DFT results

Crystal, Space group, System, Method, Remark, Result
SnCuAuAg, P3m1, -1% (0001) biaxial strain, DFT (LDA), -, density of electronic states g(E) within roughly 0.2 eV on either side of the Fermi level 0.401 states/eV per atom; average band velocity magnitude at E_F 8.907 10⁵ m/s
HgPbO3, R32, +2% biaxial strain in the (0001) plane, DFT-PBE, doubtful, density of electronic states g(E) within roughly 0.2 eV on either side of the Fermi level 0.143 states/eV per atom